Formula	Space group	Functional	Density of states N(E) averaged over approximately EF ± 0.2 eV [states/eV per atom]
GeSb2Te4	R-3m	revTPSS	0.330